DFT results

the gas-phase reaction AlMe3(PMe3) → AlMe3 + PMe3 by PBE0-D3(BJ) -> Al-P distance to the leaving ligand in the reactant 2.485 Å, total Wiberg-Mayer bond order to the leaving ligand 0.56, relaxed force constant of the bond that breaks 76 N/m, Bader charge on the leaving ligand in the reactant 0.04 e, electronic dissociation energy to unrelaxed fragments 130 kJ/mol